DFT results

Task: estimate the r2SCAN with HSE06's shift result for amorphous Zr46La24Hf21Al9 oxide (remark: a learned potential made the glass).
Answer: calculated Tauc gap 5.329 eV and refractive index at 633 nm 2.071

Task: estimate the r2SCAN with HSE06's shift result for non-crystalline Sb59Te14Se27 (remark: a learned potential made the glass; this method failed a lab check: Tauc gap, between like materials).
Answer: calculated Tauc gap 0.465 eV

Task: estimate the r2SCAN with HSE06's shift result for non-crystalline Ge30As21Te27S22 (remark: a learned potential made the glass; this method failed a lab check: Tauc gap, between like materials).
Answer: calculated Tauc gap 0.843 eV

Q: What does r2SCAN with HSE06's shift give for amorphous Al62Zr24Hf14 oxide (remark: a learned potential made the glass)?
A: The calculated Tauc gap is 5.483 eV and the refractive index at 633 nm is 1.903.